Compound & Space group & Case & Method & Result \\
\hline
NbPt7 & Fm-3m & - & PBEsol+DMFT & maximum dynamically screened moment of a d shell in the paramagnetic state 0.087 μ_B; maximum instantaneous local moment of a d shell 1.710 μ_B; quasiparticle mass enhancement 1.011 \\
VZr$_{2}$Pt$_{2}$S$_{10}$ (vanadium zirconium platinum sulfide) & P$\bar{3}$m1, trigonal & - & PBEsol+DMFT & maximum dynamically screened moment of a d shell in the paramagnetic state 1.206 μ_B; maximum instantaneous local moment of a d shell 2.037 μ_B; quasiparticle mass enhancement 2.070 \\
CdMnGe (cadmium manganese germanide) & P4/nmm, tetragonal & same cell size and shape as CdMnSi & PBEsol+DMFT & maximum dynamically screened moment of a d shell in the paramagnetic state 2.394 μ_B; maximum instantaneous local moment of a d shell 2.881 μ_B \\
NbO2 & Fmm2 & - & PBEsol+DMFT & maximum dynamically screened moment of a d shell in the paramagnetic state 0.197 μ_B; maximum instantaneous local moment of a d shell 1.478 μ_B; quasiparticle mass enhancement 1.172 \\